DFT results

PBEsol gives orthorhombic MgAl$_2$ZrO$_6$ (space group Imm2) (remark: doubtful) a mean electron mass of 2.09 electron masses.
r2SCAN gives orthorhombic GaAl$_2$P$_2$As (space group Imm2) a volume of 21 Å³ per atom.
MACE-MPA-0+D3(BJ) (machine-learned potential) predicts that triclinic KBH$_8$O$_7$ (space group P$\bar{1}$) has a volume of 10 Å³ per atom.
Measurements on unstrained ZrTiO4 (orthorhombic, Pbcn) find a density of 5.15 g/cm³ (theoretical density from unit cell). PBEsol predicts that ZrTiO4 (space group I-4m2) (+1% biaxial strain in the (001) plane) has a lattice constant a of 3.926 Å, a lattice constant c of 10.01 Å, a density of 4.370 g/cm³, a mean distance to the nearest neighbour of 1.983 Å, a shortest distance from Ti to its first shell of neighbours of 1.957 Å and a longest distance from Ti to its first shell of neighbours of 1.993 Å.
WC predicts that hexagonal Co$_2$In (space group P6$_3$/mmc) (P = 16 GPa) has a density of states within about 0.2 eV of the Fermi level of 1.643 states/eV per atom, a spin polarisation near the Fermi level of -66.05 % and a largest spin moment on one atom of 1.285 μB.
vdW-DF gives tetragonal In$_5$NAs$_4$ (space group I$\bar{4}$m2) an energy of formation of -0.1 eV per atom.
PBE predicts that Nb2C (space group P-3m1) has a density of states within about 0.2 eV of the Fermi level of 0.456 states/eV per atom and a mean Fermi velocity of 2.977 10⁵ m/s.
LDA predicts that trigonal Ba$_2$TiVS$_6$ (space group P$\bar{3}$m1) ((11$\bar{2}$0) biaxial strain, ε = -1.5%) has a calculated band gap of 0.0 eV.
PET-OMAD-S (machine-learned potential) predicts that hexagonal perovskite CsMgCl$_3$ ((0001) biaxial strain, ε = -4.5%) has a volume of 25 Å³ per atom.
SevenNet-l3i5 (machine-learned potential) predicts that cubic MgCu$_2$ (space group Fd$\bar{3}$m) (remark: without LO-TO splitting) has a top optical phonon of 317 cm⁻¹.
LDA predicts that hexagonal Ba$_2$CuSe$_3$ (space group P$\bar{6}$) has a calculated band gap of 0.0 eV.
PBEsol predicts that tetragonal In$_2$GaAs$_3$ (space group I$\bar{4}$m2) ((001) biaxial strain, ε = -3%) has a lattice constant a of 4.078 Å, a lattice constant c of 18.43 Å, a density of 5.680 g/cm³, a mean distance to the nearest neighbour of 2.529 Å, a shortest distance from As to its first shell of neighbours of 2.463 Å and a longest distance from As to its first shell of neighbours of 2.604 Å.
SevenNet-0 (machine-learned potential) gives trigonal ordered Mg$_{0.25}$Cd$_{0.25}$Zn$_{0.5}$S (space group P3m1) ((0001) biaxial strain, ε = -2%) a volume of 22 Å³ per atom.
MACE-MPA-0 (machine-learned potential) predicts that rhombohedral ordered Hg$_{0.5}$Mg$_{0.5}$Se$_{0.5}$Te$_{0.5}$ (space group R3m) (remark: without LO-TO splitting) has a top optical phonon of 184 cm⁻¹.
PBE gives rock-salt InSe (space group Fm-3m) a density of states within about 0.2 eV of the Fermi level of 0.521 states/eV per atom and a mean Fermi velocity of 8.043 10⁵ m/s.
PBE predicts that monoclinic Nb$_3$W$_4$ (space group Cm) has a shortest distance from Nb to its first shell of neighbours of 2.749 Å and a longest distance from Nb to its first shell of neighbours of 3.279 Å.